formula	system	method	remark	result
amorphous InGaZnO$_4$ with a low mass density of 5.53 g cm⁻³	O vacancy (charge +1; the missing O was bonded to 2 Ga and 3 Zn; nearest metals Ga at 1.6 Å, Zn at 2.3 Å, Zn at 2.4 Å, Ga at 2.4 Å and Zn at 2.4 Å)	HSE06 on r2SCAN geometries	not checked against measurements; a learned potential made the glass; this form is never the stable one in HSE06	standard deviation of the whole ESR pattern from In, Ga and H hyperfine splittings 69.5 mT; standard deviation of the whole ESR pattern from In, Ga and H hyperfine splittings (without the nucleus that adds most) 15.1 mT; participation ratio of the spin (as a share of a cell of about 170 atoms) 0.041
amorphous indium gallium oxide with an atomic In:Ga ratio of 3:1	O vacancy (charge +1; the missing O was bonded to 3 In and 1 Ga; nearest metals Ga at 1.9 Å, In at 2.1 Å, In at 2.4 Å, In at 2.5 Å and In at 3.7 Å)	LAK on r2SCAN geometries	not checked against measurements; a learned potential made the glass; this form is never the stable one in HSE06	standard deviation of the whole ESR pattern from In, Ga and H hyperfine splittings 56.6 mT; standard deviation of the whole ESR pattern from In, Ga and H hyperfine splittings (without the nucleus that adds most) 39.0 mT; participation ratio of the spin (as a share of a cell of about 180 atoms) 0.054
In-Ga-Zn oxide (amorphous, 1:3:2 metal atomic ratio)	O vacancy (charge +1; the missing O was bonded to 1 In, 1 Ga and 1 Zn; nearest metals In at 2.3 Å, Zn at 2.3 Å, Ga at 2.6 Å, Zn at 3.2 Å and Ga at 3.6 Å)	HSE06 on r2SCAN geometries	not checked against measurements; a learned potential made the glass; it may ionize in a larger cell; this form is never the stable one in HSE06	standard deviation of the whole ESR pattern from In, Ga and H hyperfine splittings 264.7 mT; standard deviation of the whole ESR pattern from In, Ga and H hyperfine splittings (without the nucleus that adds most) 16.4 mT; participation ratio of the spin (as a share of a cell of about 170 atoms) 0.044
amorphous In-Ga-Zn oxide (In:Ga:Zn = 3:1:2)	interstitial H (charge 0; as H on metal; nearest metals In at 2.4 Å, Zn at 2.7 Å, Zn at 2.8 Å, Zn at 3.0 Å and In at 3.1 Å)	LAK on r2SCAN geometries	not checked against measurements; a learned potential made the glass; the structure isn't a minimum in HSE06; this form is never the stable one in HSE06	standard deviation of the whole ESR pattern from In, Ga and H hyperfine splittings 30.7 mT; standard deviation of the whole ESR pattern from In, Ga and H hyperfine splittings (without the nucleus that adds most) 20.2 mT; participation ratio of the spin (as a share of a cell of about 170 atoms) 0.018
In-Ga-Zn oxide (amorphous, 5:1:6 metal atomic ratio)	O vacancy (charge +1; the missing O was bonded to 3 In and 1 Zn; nearest metals Zn at 1.8 Å, In at 2.3 Å, In at 2.5 Å, In at 2.8 Å and In at 2.9 Å)	LAK on r2SCAN geometries	not checked against measurements; a learned potential made the glass; it may ionize in a larger cell; this form is never the stable one in HSE06	standard deviation of the whole ESR pattern from In, Ga and H hyperfine splittings 118.0 mT; standard deviation of the whole ESR pattern from In, Ga and H hyperfine splittings (without the nucleus that adds most) 15.6 mT; participation ratio of the spin (as a share of a cell of about 160 atoms) 0.074
amorphous gallium zinc oxide with an atomic Ga:Zn ratio of 1:5	interstitial H (charge 0; as H on metal; nearest metals Zn at 1.7 Å, Zn at 1.7 Å, Zn at 2.4 Å, Ga at 3.0 Å and Ga at 3.3 Å)	HSE06 on r2SCAN geometries	not checked against measurements; a learned potential made the glass; this form is never the stable one in HSE06	standard deviation of the whole ESR pattern from In, Ga and H hyperfine splittings 12.4 mT; standard deviation of the whole ESR pattern from In, Ga and H hyperfine splittings (without the nucleus that adds most) 1.3 mT; participation ratio of the spin (as a share of a cell of about 150 atoms) 0.052
amorphous In-Ga-Zn oxide (In:Ga:Zn = 1:2:1)	O vacancy (charge +1; the missing O was bonded to 1 In, 1 Ga and 1 Zn; nearest metals In at 1.9 Å, Zn at 2.0 Å, Ga at 2.6 Å, Ga at 3.7 Å and Ga at 3.9 Å)	LAK on r2SCAN geometries	not checked against measurements; a learned potential made the glass; this form is never the stable one in HSE06	standard deviation of the whole ESR pattern from In, Ga and H hyperfine splittings 597.7 mT; standard deviation of the whole ESR pattern from In, Ga and H hyperfine splittings (without the nucleus that adds most) 2.2 mT; participation ratio of the spin (as a share of a cell of about 170 atoms) 0.025
amorphous In-Ga-Zn oxide (In:Ga:Zn = 1:3:6)	O vacancy (charge +1; the missing O was bonded to 1 Ga and 2 Zn; nearest metals Ga at 1.6 Å, Zn at 1.7 Å, Zn at 2.6 Å, Ga at 3.0 Å and Zn at 3.7 Å)	LAK on r2SCAN geometries	not checked against measurements; a learned potential made the glass; this form is never the stable one in HSE06	standard deviation of the whole ESR pattern from In, Ga and H hyperfine splittings 38.0 mT; standard deviation of the whole ESR pattern from In, Ga and H hyperfine splittings (without the nucleus that adds most) 0.7 mT; participation ratio of the spin (as a share of a cell of about 150 atoms) 0.049